Simulation summary

Compound; System; Functional; Remark; Result
reaction Mo(CH2CHCH2)Cp(CO)* → MoCp(CO)* + CH2CHCH2* on Mo(321); -; harmonic transition-state theory on RPBE//rev-vdW-DF2; an adsorbate's ring lies on the surface, and has nearly left its metal; "decadic logarithm of the forward rate coefficient in s⁻¹ at 200 °C 8.7; decadic logarithm of the forward rate coefficient in s⁻¹ at 300 °C 9.5; decadic logarithm of the forward rate coefficient in s⁻¹ at 400 °C 10.1"
the reaction Ir(cod)(Cp)* → Ir(cyclo[CCHCHCHCH])(cod)* + H* on Ir(111) precovered with 1.2 (Cp) per nm²; 1.61 nm² cell, cod: 1,5-cyclooctadiene; harmonic transition-state theory on rev-vdW-DF2; "this method missed its lab check on clean surfaces' barriers; may be too fast, as any rise to the separated fragments isn't counted"; "decadic logarithm of the forward rate coefficient in s⁻¹ at 200 °C 11.4; decadic logarithm of the forward rate coefficient in s⁻¹ at 300 °C 11.6; decadic logarithm of the forward rate coefficient in s⁻¹ at 400 °C 11.7"
CH3CH2I* → CH3CHI* + H* on Ru(0001) with 0.6 p-cymene molecules per nm² preadsorbed; 1.59 nm² cell, cymene: p-cymene; harmonic transition-state theory on rev-vdW-DF2; "this method missed its lab check on clean surfaces' barriers; only an estimate, as no saddle converged; further bonds break past the saddle"; "decadic logarithm of the forward rate coefficient in s⁻¹ at 200 °C -0.7; decadic logarithm of the forward rate coefficient in s⁻¹ at 300 °C 1.7; decadic logarithm of the forward rate coefficient in s⁻¹ at 400 °C 3.4"
c-[CCCHCHCHCH]* + O* → c-[CCCCHCHCH]* + OH* on Rh(100); -; harmonic transition-state theory on RPBE//rev-vdW-DF2; -; "log₁₀(k_1/s⁻¹), forward step, per site with θ = 1 for each adsorbed reactant, T = 200 °C 1.0; log₁₀(k_1/s⁻¹), forward step, per site with θ = 1 for each adsorbed reactant, T = 300 °C 3.0; log₁₀(k_1/s⁻¹), forward step, per site with θ = 1 for each adsorbed reactant, T = 400 °C 4.4; log10 of the reverse rate constant in s⁻¹ at 300 °C, per site at unit coverages 11.9"
Al(CH3CH(CH2)CH3)* + H* → Al* + CH3CH(CH3)CH3* at the Al-terminated NiAl(100) surface; -; harmonic transition-state theory on r2SCAN+rVV10//rev-vdW-DF2; the same calculation in rev-vdW-DF2 missed its lab check on barriers; "log₁₀(k_1/s⁻¹), forward step, per site with θ = 1 for each adsorbed reactant, T = 200 °C -6.7; log₁₀(k_1/s⁻¹), forward step, per site with θ = 1 for each adsorbed reactant, T = 300 °C -3.2; log₁₀(k_1/s⁻¹), forward step, per site with θ = 1 for each adsorbed reactant, T = 400 °C -0.8; log10 of the reverse rate constant in s⁻¹ at 300 °C, per site at unit coverages -0.6"